Simulation summary

solid PbF2 (Fm-3m), etch reaction PbF2(s) + 2 HCl(g) → PbCl2(g) + 2 HF(g) by r²SCAN+rVV10 → overall reaction energy per removed atom 1.75 eV
CuCl2(001), reaction Cu* + 2 Cl* + H(Me2amd)(g) → Cu vacancy + CuCl(Me2amd)(g) + HCl(g) (Me2amd = N,N'-dimethylacetamidinate) at a top Cu atom (originally bonded to 4 Cl), 1.67 nm² cell by HSE06-D3(BJ)//r²SCAN+rVV10 (remark: r2SCAN+rVV10 missed its lab check on which materials etch; a lower magnetic state may exist; its electronic state is in doubt) → overall reaction energy per removed atom 3.65 eV
solid NiF2 (P42/mnm), etch reaction NiF2(s) + 2 H(Me2amd)(g) → Ni(Me2amd)2(g) + 2 HF(g) (Me2amd = N,N'-dimethylacetamidinate) by HSE06-D3(BJ)//r²SCAN+rVV10 (remark: only r2SCAN+rVV10 has a lab check's verdict) → overall reaction energy per removed atom 2.61 eV
fluorine-terminated m-HfO2(-111) with a F surface density of 18.3 nm⁻², reaction Hf* + 4 F* + 3 Hacac(g) → Hf vacancy + HfF(acac)3(g) + 3 HF(g) at a top Hf atom (originally bonded to 6 F; already out on the surface, 6.3 Å from its lattice site), rebuilt surface structure, A_cell = 1.31 nm² by HSE06-D3(BJ)//r²SCAN+rVV10 (remark: r2SCAN+rVV10 missed its lab check on which materials etch; the surface has many rebuilt forms, and lower ones may exist; the surface is metastable, as it has a lower form) → overall reaction energy per removed atom 2.22 eV
MgF2 (110), reaction Mg* + 2 F* + 2 Zn(C2H5)2(g) → Mg vacancy + Mg(C2H5)2(g) + 2 ZnF(C2H5)(g) at a top Mg atom (originally bonded to 5 F), 1.58 nm² surface cell by rev-vdW-DF2//r²SCAN+rVV10 (remark: r2SCAN+rVV10 missed its lab check on which materials etch) → overall reaction energy per removed atom 7.32 eV
β-ZrF4(100) slab with one ZrF4 unit added, reaction Zr* + 4 F* + en(g) → ZrF4(en)(g) (en = ethylenediamine) at the added Zr atom (originally bonded to 6 F), 1.54 nm² surface cell by rev-vdW-DF2//r²SCAN+rVV10 (remark: not checked against measurements) → overall reaction energy per removed atom -0.35 eV
fluorinated MgO(111), with 13.1 F per nm², reaction Mg* + 2 F* + 2 Al(CH3)3(g) → Mg vacancy + Mg(CH3)2(g) + 2 AlF(CH3)2(g) at a top Mg atom (originally bonded to 3 O and 3 F), 1.22 nm² surface cell by HSE06-D3(BJ)//r²SCAN+rVV10 (remark: r2SCAN+rVV10 missed its lab check on which materials etch) → overall reaction energy per removed atom 7.06 eV
solid AlF3 (R-3c), etch reaction AlF3(s) + 2 N2H4(g) → AlF3(N2H4)2(g) by rev-vdW-DF2//r²SCAN+rVV10 (remark: only r2SCAN+rVV10 has a lab check's verdict) → overall reaction energy per removed atom 0.14 eV
solid PdCl2 (Pnnm), etch reaction PdCl2(s) + N2H4(g) → PdCl2(N2H4)(g) by HSE06-D3(BJ)//r²SCAN+rVV10 (remark: only r2SCAN+rVV10 has a lab check's verdict) → overall reaction energy per removed atom 1.04 eV
BaF2 (111), reaction Ba* + 2 F* + C2H6(g) → Ba vacancy + BaF(C2H5)(g) + HF(g) at a top Ba atom (originally bonded to 7 F), 1.48 nm² surface cell by rev-vdW-DF2//r²SCAN+rVV10 (remark: r2SCAN+rVV10 missed its lab check on which materials etch) → overall reaction energy per removed atom 8.37 eV
solid GaF3 (R-3c), etch reaction GaF3(s) + 3 Hdmae(g) → Ga(dmae)3(g) + 3 HF(g) (dmae = 2-dimethylaminoethoxide) by rev-vdW-DF2//r²SCAN+rVV10 (remark: only r2SCAN+rVV10 has a lab check's verdict) → overall reaction energy per removed atom 1.60 eV
ScF3(100) at its fivefold site, reaction Sc* + 3 F* + 3 Ga(NMe2)3(g) → Sc vacancy + Sc(NMe2)3(g) + 3 GaF(NMe2)2(g) at a top Sc atom (originally bonded to 5 F), 1.62 nm² cell by rev-vdW-DF2//r²SCAN+rVV10 (remark: r2SCAN+rVV10 missed its lab check on which materials etch; includes a rearrangement of the surface; the vacancy's form may be peculiar to r2SCAN+rVV10) → overall reaction energy per removed atom 6.92 eV
HfF4 (100), reaction Hf* + 4 F* + Hdmae(g) → Hf vacancy + HfF3(dmae)(g) + HF(g) (dmae = 2-dimethylaminoethoxide) at a top Hf atom (originally bonded to 6 F), 1.52 nm² surface cell by rev-vdW-DF2//r²SCAN+rVV10 (remark: r2SCAN+rVV10 missed its lab check on which materials etch) → overall reaction energy per removed atom 2.44 eV
SnF4(001), reaction Sn* + 4 F* + H2O(g) → Sn vacancy + SnF3(OH)(g) + HF(g) at a top Sn atom (originally bonded to 6 F), 1.65 nm² cell by rev-vdW-DF2//r²SCAN+rVV10 (remark: r2SCAN+rVV10 missed its lab check on which materials etch) → overall reaction energy per removed atom 3.47 eV
LaF3 (0001), reaction La* + 3 F* + 3 H2O(g) → La vacancy + La(OH)3(g) + 3 HF(g) at a top La atom (originally bonded to 9 F), 1.33 nm² surface cell by rev-vdW-DF2//r²SCAN+rVV10 (remark: r2SCAN+rVV10 missed its lab check on which materials etch) → overall reaction energy per removed atom 7.44 eV
LaCl3 (10-10), reaction La* + 3 Cl* + 2 H2O(g) → La vacancy + LaCl(OH)2(g) + 2 HCl(g) at a top La atom (originally bonded to 8 Cl), 1.96 nm² surface cell by ωB97M-V//r²SCAN+rVV10 (remark: r2SCAN+rVV10 missed its lab check on which materials etch) → overall reaction energy per removed atom 6.57 eV
fluorinated rutile SnO2(110) (9.3 F/nm²), reaction Sn* + 4 F* + 4 CH3SH(g) → Sn vacancy + Sn(SCH3)4(g) + 4 HF(g) at a top Sn atom (originally bonded to 5 O and 1 F), 1.29 nm² surface cell by HSE06-D3(BJ)//r²SCAN+rVV10 (remark: r2SCAN+rVV10 missed its lab check on which materials etch; sensitive to the slab's thickness) → overall reaction energy per removed atom 4.64 eV
bulk SrF2 (Fm-3m), etch reaction SrF2(s) + 2 iPrOH(g) → Sr(OiPr)2(g) + 2 HF(g) by HSE06-D3(BJ)//r²SCAN+rVV10 (remark: only r2SCAN+rVV10 has a lab check's verdict) → overall reaction energy per removed atom 5.90 eV
CaF2(111), reaction Ca* + 2 F* + 2 SiI4(g) → Ca vacancy + CaI2(g) + 2 SiFI3(g) at a top Ca atom (originally bonded to 7 F), 1.52 nm² cell by rev-vdW-DF2//r²SCAN+rVV10 (remark: r2SCAN+rVV10 missed its lab check on which materials etch) → overall reaction energy per removed atom 4.61 eV
ZnF2 (110), reaction Zn* + 2 F* + 2 NMe3(g) → Zn vacancy + ZnF2(NMe3)2(g) at a top Zn atom (originally bonded to 5 F), 1.65 nm² surface cell by RPBE//r²SCAN+rVV10 (remark: not checked against measurements) → overall reaction energy per removed atom 0.78 eV
solid CoF2 (P42/mnm), etch reaction CoF2(s) + Hhfac(g) → CoF(hfac)(g) + HF(g) by r²SCAN+rVV10 → overall reaction energy per removed atom 2.38 eV
bare anatase TiO2(101), reaction Ti* + 4 CF3COOH(g) → Ti vacancy holding 4 H + Ti(CF3COO)4(g) at a top Ti atom (originally bonded to 5 O), 1.55 nm² cell by HSE06-D3(BJ)//r²SCAN+rVV10 (remark: r2SCAN+rVV10 missed its lab check on which materials etch; the last uptake includes an O atom's return to its site) → overall reaction energy per removed atom 0.01 eV
solid MnCl2 (R-3m), etch reaction MnCl2(s) + dmpe(g) → MnCl2(dmpe)(g) (dmpe = 1,2-bis(dimethylphosphino)ethane) by RPBE//r²SCAN+rVV10 (remark: only r2SCAN+rVV10 has a lab check's verdict) → overall reaction energy per removed atom -0.47 eV
InF3 (01-12), reaction In* + 3 F* + 2 CF3COOH(g) → In vacancy + InF(CF3COO)2(g) + 2 HF(g) at a top In atom (originally bonded to 6 F), 1.17 nm² surface cell by HSE06-D3(BJ)//r²SCAN+rVV10 (remark: r2SCAN+rVV10 missed its lab check on which materials etch) → overall reaction energy per removed atom 3.95 eV